Simulation summary

HfNbMo in Amm2, #38 was studied in r2SCAN, where its real dielectric function ε_1(633 nm) equals -4.1 and its imaginary permittivity ε″ at 633 nm equals 34.